DFT-r2SCAN run on Ca₂Hf₇O₁₆ (space group R3̄, #148) finished: elastic constant (C15) = 22.7 GPa
r2SCAN+rVV10 run on C₁₄H₂₄Cl₂N₄O₁₀ (space group P1̄, #2) finished: elastic constant (C45) = -1.1 GPa, elastic constant (C46) = -0.4 GPa, elastic constant (C56) = 0.6 GPa
r2SCAN+U run on GaCrSbO₆ (space group P4₂nm, #102) finished: elastic constant (C11) = 299 GPa, elastic constant (C12) = 190 GPa, elastic constant (C13) = 163 GPa, elastic constant (C33) = 462 GPa, elastic constant (C44) = 73.6 GPa, elastic constant (C66) = 220 GPa
r2SCAN+U run on NiCr3(SO4)6 (space group R3) finished: elastic constant (C15) = -1.2 GPa
DFT-r2SCAN run on ZrO2 (space group Pca21) finished: elastic constant (C11) = 354 GPa, elastic constant (C12) = 136 GPa, elastic constant (C13) = 103 GPa, elastic constant (C22) = 387 GPa, elastic constant (C23) = 126 GPa, elastic constant (C33) = 380 GPa
r2SCAN+U run on CaLa₂CrO₆ (space group P1̄, #2) finished: elastic constant (C44) = 83.3 GPa, elastic constant (C55) = 74.1 GPa, elastic constant (C66) = 65.7 GPa, elastic constant (C14) = 12.0 GPa, elastic constant (C15) = -18.9 GPa, elastic constant (C16) = 35.5 GPa
DFT-r2SCAN run on Ba₃AgAl (space group P2₁/m, #11) finished: elastic constant (C44) = 8.4 GPa, elastic constant (C55) = 6.1 GPa, elastic constant (C66) = 9.0 GPa, elastic constant (C15) = 0.9 GPa, elastic constant (C25) = 0.3 GPa, elastic constant (C35) = -1.4 GPa
DFT-r2SCAN run on LiNbO3 (space group C2/m) (remark: elastically unstable) finished: elastic constant (C46) = -24.4 GPa
DFT-r2SCAN run on NaCaSiO₃(OH) (space group P2₁, #4) finished: elastic constant (C44) = 51.6 GPa, elastic constant (C55) = 57.3 GPa, elastic constant (C66) = 54.3 GPa, elastic constant (C15) = -0.6 GPa, elastic constant (C25) = 8.9 GPa, elastic constant (C35) = 12.4 GPa
DFT-r2SCAN run on α-NaHg finished: elastic constant (C11) = 28.4 GPa, elastic constant (C12) = 19.0 GPa, elastic constant (C13) = 12.9 GPa, elastic constant (C22) = 28.7 GPa, elastic constant (C23) = 16.7 GPa, elastic constant (C33) = 36.5 GPa
DFT-r2SCAN run on BaPtSn3 (space group I4mm) finished: elastic constant (C11) = 109 GPa, elastic constant (C12) = 44.4 GPa, elastic constant (C13) = 49.6 GPa, elastic constant (C33) = 109 GPa, elastic constant (C44) = 31.9 GPa, elastic constant (C66) = 31.8 GPa
DFT-r2SCAN run on La₃RuIn₃Ge₂ (space group P6̄2m, #189) finished: elastic constant (C11) = 115 GPa, elastic constant (C12) = 42.7 GPa, elastic constant (C13) = 53.4 GPa, elastic constant (C33) = 140 GPa, elastic constant (C44) = 60.0 GPa
r2SCAN+rVV10 run on C₁₀H₉ClO₃ (space group P1̄, #2) finished: elastic constant (C11) = 21.0 GPa, elastic constant (C12) = 16.8 GPa, elastic constant (C13) = 13.3 GPa, elastic constant (C22) = 28.3 GPa, elastic constant (C23) = 6.6 GPa, elastic constant (C33) = 26.4 GPa
DFT-r2SCAN run on Sr₃Zn₄In₂ (space group C2/m, #12) finished: elastic constant (C11) = 64.6 GPa, elastic constant (C12) = 32.8 GPa, elastic constant (C13) = 24.8 GPa, elastic constant (C22) = 79.3 GPa, elastic constant (C23) = 21.5 GPa, elastic constant (C33) = 63.9 GPa
DFT-r2SCAN run on La₃Co₂Al₃ (space group C2/m, #12) finished: elastic constant (C11) = 112 GPa, elastic constant (C12) = 50.1 GPa, elastic constant (C13) = 14.5 GPa, elastic constant (C22) = 139 GPa, elastic constant (C23) = 40.8 GPa, elastic constant (C33) = 130 GPa
DFT-r2SCAN run on Sc6MgRh5 (space group Immm) finished: elastic constant (C44) = 52.4 GPa, elastic constant (C55) = 50.1 GPa, elastic constant (C66) = 50.7 GPa